{"compound": "Si(111) carrying a monolayer of OH, one on every top Si", "system": "one impact of a neutral 25 eV Ar atom, incident along the normal, aimed at a point 0.1 Å from the highest Si atom, on a line that passes 0.70 Å from H 2.1 Å above the top and 0.18 Å from O 1.7 Å above the top, slab at 0 K, depths below the host's highest atom, negative above it", "method": "r2SCAN molecular dynamics", "remark": "one trajectory, not a mean", "projectile depth position (t = 1.2 fs) [Å]": -5.02, "projectile depth position (t = 7.1 fs) [Å]": -4.37, "projectile depth position (t = 13 fs) [Å]": -3.72, "projectile depth position (t = 20.3 fs) [Å]": -3.05, "projectile depth position (t = 21.4 fs) [Å]": -2.97, "projectile depth position (t = 44.6 fs) [Å]": -2.59}
{"compound": "TiN(111), with a full layer of NH in the places of the next N", "system": "one impact of a neutral 25 eV Ar atom, incident along the normal, on a line that passes 1.44 Å from H 1.0 Å above the top and 1.54 Å from H 1.0 Å above the top, slab at 0 K, depths below the host's highest atom, negative above it", "method": "r2SCAN molecular dynamics", "remark": "one trajectory, not a mean", "projectile depth position (t = 1.2 fs) [Å]": -3.64, "projectile depth position (t = 7.1 fs) [Å]": -2.99, "projectile depth position (t = 13 fs) [Å]": -2.34, "projectile depth position (t = 19 fs) [Å]": -1.71, "projectile depth position (t = 26.6 fs) [Å]": -0.99, "projectile depth position (t = 36.8 fs) [Å]": -0.33}
{"compound": "W(100) without adsorbates", "system": "one impact of a neutral 25 eV He atom, incident along the normal, on a line that passes 1.81 Å from W at the top and 1.89 Å from W at the top, slab at 0 K, depths below the host's highest atom, negative above it", "method": "r2SCAN molecular dynamics", "remark": "one trajectory, not a mean", "projectile depth position (t = 12.2 fs) [Å]": 0.87, "projectile depth position (t = 14.5 fs) [Å]": 1.48, "projectile depth position (t = 24.6 fs) [Å]": 3.88, "projectile depth position (t = 38.6 fs) [Å]": 3.09, "projectile depth position (t = 75.2 fs) [Å]": 3.90, "projectile depth position (t = 122.8 fs) [Å]": 1.69}
{"compound": "amorphous SiO2 with 4.1 Si-CH3 per nm²", "system": "one impact of a neutral 25 eV Xe atom, incident along the normal, on a line that passes 0.98 Å from H 1.2 Å above the top and 1.54 Å from H 1.4 Å above the top, slab at 0 K, depths below the host's highest atom, negative above it", "method": "r2SCAN molecular dynamics", "remark": "one trajectory, not a mean; a learned potential made the glass", "projectile depth position (t = 1.3 fs) [Å]": -4.40, "projectile depth position (t = 11.8 fs) [Å]": -3.76, "projectile depth position (t = 22.3 fs) [Å]": -3.13, "projectile depth position (t = 34.3 fs) [Å]": -2.45, "projectile depth position (t = 46.3 fs) [Å]": -1.84, "projectile depth position (t = 61.3 fs) [Å]": -1.18}
{"compound": "slab of Si0.5Ge0.5(100)-(2×1) with one Cl at each end of every surface dimer", "system": "one impact of a neutral 50 eV Ar atom, incident at 55° from the normal, on a line that passes 1.64 Å from Cl 2.0 Å above the top and 1.44 Å from Cl 1.9 Å above the top, slab at 0 K, depths below the host's highest atom, negative above it", "method": "r2SCAN molecular dynamics", "remark": "one trajectory, not a mean", "projectile depth position (t = 0.8 fs) [Å]": -5.21, "projectile depth position (t = 5 fs) [Å]": -4.84, "projectile depth position (t = 9.2 fs) [Å]": -4.46, "projectile depth position (t = 13.4 fs) [Å]": -4.10, "projectile depth position (t = 17.8 fs) [Å]": -3.75, "projectile depth position (t = 22.3 fs) [Å]": -3.46}
{"compound": "β-Si3N4(0001), bare and reconstructed", "system": "one impact of a neutral 50 eV Ar atom, incident along the normal, on a line that passes 0.67 Å from N 0.5 Å below the top and 1.64 Å from Si 0.9 Å below the top, slab at 0 K, depths below the host's highest atom, negative above it", "method": "r2SCAN molecular dynamics", "remark": "one trajectory, not a mean", "projectile depth position (t = 31.3 fs) [Å]": 0.92, "projectile depth position (t = 58.4 fs) [Å]": 2.18, "projectile depth position (t = 127.4 fs) [Å]": 0.75, "projectile depth position (t = 168.5 fs) [Å]": -1.05, "projectile depth position (t = 207.4 fs) [Å]": -3.02}
{"compound": "single-layer WSe2", "system": "one impact of a neutral 25 eV Ar atom, incident along the normal, on a line that passes 1.12 Å from Se at the top and 1.16 Å from W 1.7 Å below the top, slab at 0 K, depths below the host's highest atom, negative above it", "method": "r2SCAN molecular dynamics", "remark": "one trajectory, not a mean", "projectile depth position (t = 59.8 fs) [Å]": -0.83, "projectile depth position (t = 75 fs) [Å]": -1.41, "projectile depth position (t = 88.1 fs) [Å]": -2.03, "projectile depth position (t = 112.3 fs) [Å]": -3.29, "projectile depth position (t = 124.1 fs) [Å]": -3.92}